Formula, Space group, Case, Theory, Remark, Result
Ca2N, "R-3m, No. 166", -, DFT-r2SCAN, -, phonon-limited resistivity at 300 K along the best direction 6.70 μΩ cm
SiSnTe3, "P-31m, No. 162", -, DFT-r2SCAN, -, net moment 0.0 μB per atom
Ca3LaNi2, "C2/m, No. 12", -, DFT-r2SCAN, -, largest atomic moment 0.11 μB; magnetisation 0.00 T; size of the spin polarisation at Fermi level 4 %; lead of parallel spins over the best other order 8 meV per magnetic atom
As2Se5, "Fdd2, No. 43", -, DFT-r2SCAN, -, bulk modulus 8 GPa
TaMo3, Fm-3m, -, "the Boltzmann equation for a metal (on r2SCAN's electron-phonon coupling, with PBEsol's spin-orbit correction)", -, "mean free path of electrons at 300 K in r2SCAN, with any correction for spin-orbit coupling 14.4 nm; phonon-limited resistivity at 300 K in r2SCAN, with any correction for spin-orbit coupling 6.33 μΩ cm; resistivity at 300 K of a square wire 8 nm wide in r2SCAN, with any correction for spin-orbit coupling 17.4 μΩ cm; Drude lifetime of the electrons at 300 K in r2SCAN, with any correction for spin-orbit coupling 15.3 fs; ratio of the highest to the lowest resistivity by direction in r2SCAN, with any correction for spin-orbit coupling 1.00; phonon-limited resistivity at 300 K along the best direction in r2SCAN, with any correction for spin-orbit coupling 6.33 μΩ cm"
GeO5PV, "P-1, No. 2", -, r2SCAN+U, -, free path beyond which half of the heat is carried at 300 K by the Boltzmann equation in r2SCAN+U 41.8 nm; share of the heat-carrying phonons' scattering that is by four-phonon collisions at 300 K by the Boltzmann equation in r2SCAN+U 10.6 %
LaZnGa, P63/mmc, -, DFT-r2SCAN, -, volume 23 Å³ per atom
As2CaP, "P-1, No. 2", "temperature: 300, mass of: P, mass: 74.9", "Boltzmann equation in r2SCAN+rVV10, with P's mass set to 74.9", without scattering by electrons, "lattice thermal conductivity along b at 300 K by the Boltzmann equation in r2SCAN, with one element's mass changed 3.25 W/(m K); lattice thermal conductivity along c at 300 K by the Boltzmann equation in r2SCAN, with one element's mass changed 4.36 W/(m K)"
Nb8Fe, Fmmm, -, DFT-r2SCAN, -, energy of formation 0.0 eV per atom
Ag2CdGeS3Se, "Cm, No. 8", -, DD-RSH-CAM with spin-orbit coupling, -, computed excess of the least direct gap over the band gap by DD-RSH-CAM 0.00 eV
Ho2I2Sn, "R-3m, No. 166", -, DD-RSH-CAM, 4f levels left out, computed excess of the least direct gap over the band gap by DD-RSH-CAM 0.55 eV
Ge2LaRh, "Cmcm, No. 63", -, DFT-r2SCAN, -, net moment 0.0 μB per atom